Formula	Space group	Case	Theory	Remark	Result
Nb2TiSi2	P4/mbm, No. 127	germanium at the silicon position (GeSi), 1-in-12 replacement	r²SCAN	-	density of states within about 0.4 eV of the Fermi level 0.334 states/eV per atom
Al4CuPd3La2	P-4m2, No. 115	nickel at the copper position (NiCu), 1-in-4 replacement	HSE06	-	density of states within about 0.4 eV of the Fermi level 0.568 states/eV per atom
WCuBa2O6	I4/mmm, No. 139	-	PBEsol	doubtful: the moment doesn't fit the electron count, so bands are partly filled on this k-mesh	density of states within about 0.4 eV of the Fermi level 0.153 states/eV per atom; spin polarisation near the Fermi level -20.33 %; largest spin moment on one atom 0.570 μB
AlTi3C	C2/m, No. 12	gold at the titanium position (AuTi), 1-in-21 replacement	vdW-DF-cx	-	density of states within about 0.4 eV of the Fermi level 0.695 states/eV per atom
Ir10Pd2Sc3La6Sb9	C222, No. 21	two dopants in close proximity	HSE06	-	density of states within about 0.4 eV of the Fermi level 0.463 states/eV per atom
Ir2Ta2La	I4/mmm, No. 139	nickel at the iridium position (NiIr), 25% Ni-doped	OFR2	-	density of states within about 0.4 eV of the Fermi level 0.749 states/eV per atom
Sc5SbBi4	Immm, No. 71	-	r2SCAN+SOC	-	density of states within about 0.4 eV of the Fermi level 0.210 states/eV per atom
Cu2SrO3	Cmmm, No. 65	carbon at the oxygen position (CO) (6-fold site), 5.56% C-doped	PBEsol	-	density of states within about 0.4 eV of the Fermi level 0.394 states/eV per atom
Ti9Sc2Al25	C2	far pair	r2SCAN+rVV10	-	density of states within about 0.4 eV of the Fermi level 0.528 states/eV per atom
Ir3Ru	I4/mmm, No. 139	cobalt at the iridium position (CoIr) (site 2 of 2), 1-in-24 replacement	rVV10	-	density of states within about 0.4 eV of the Fermi level 0.934 states/eV per atom; spin polarisation near the Fermi level -0.77 %; net spin moment of the cell 1.478 μB; largest spin moment on one atom 1.056 μB
Cr6MgP4	P-6m2, No. 187	neutral chromium-on-phosphorus antisite defect (CrP) (9-fold site), 33 atoms per supercell	PBEsol	-	density of states within about 0.4 eV of the Fermi level 1.014 states/eV per atom; spin polarisation near the Fermi level -1.63 %; net spin moment of the cell 1.932 μB; largest spin moment on one atom 0.293 μB
MnFe3PdNi	Pm	Co substituting for Pd, 1 in 6	HSE06	-	density of states within about 0.4 eV of the Fermi level 0.291 states/eV per atom; spin polarisation near the Fermi level -20.42 %